Calculated properties

SCAN predicts that spinel Ti2MgO4 (at 10 GPa) has a D(E) averaged from about 0.4 eV below to about 0.4 eV above EF of 0.542 states/eV per atom.

PBEsol predicts that VHfSe4 [Pc, no. 7] (+1.5% biaxial strain in the (001) plane) has a D(E) averaged from about 0.4 eV below to about 0.4 eV above EF of 0.446 states/eV per atom, a degree of spin polarisation around EF of 70.18 %, a highest spin moment of any atom of 1.354 μ_B, an energy relative to the unstrained structure of 3.883 meV atom⁻¹ and an average in-plane stress (tensile positive) of 1.931 GPa.

r2SCAN+rVV10 gives VGe2Sb [P3m1, no. 156] (at 6 GPa) a D(E) averaged from about 0.4 eV below to about 0.4 eV above EF of 0.596 states/eV per atom.

WC gives SnHfSi2Se8 [Pmmm] a D(E) averaged from about 0.4 eV below to about 0.4 eV above EF of 0.342 states/eV per atom.